How well do first-principles methods describe C14 Laves phase TaCo2?

### Lattice constant c
| source | value | notes |
|---|---|---|
| DFT-r2SCAN | 7.707 Å | calculated |
| DFT-PBEsol | 7.659 Å | calculated |
| DFT-PBE | 7.742 Å | calculated |
| expt. | 7.827 Å | α, MgZn2 type, X-ray diffraction |

### Lattice constant a
| source | value | notes |
|---|---|---|
| DFT-PBE | 4.765 Å | calculated |
| DFT-PBEsol | 4.694 Å | calculated |
| DFT-r2SCAN | 4.711 Å | calculated |
| expt. | 4.797 Å | α, MgZn2 type, X-ray diffraction |